Simulation summary

[r²SCAN+rVV10] HfO2 (amorphous), reaction Hf-O + NH3 → Hf-NH2 + H-O of one molecule with one Hf-O bond, at one 1.92 Å bond picked for a low transition state and for a low product, with the attacked Hf bonded to 7 O, and the leaving O to 2 Hf at an angle of 113° to the bond, at the transition state (remark: a learned potential made the glass; other bonds change too; the attacked bond doesn't fully break): Bader charge on the attacked Hf atom = 2.63 e, net atomic charge of the leaving O from Bader analysis = -1.31 e, AIM charge on the nitrogen atom from the reactant molecule = -1.45 e, q_Bader(transferred H) = 0.62 e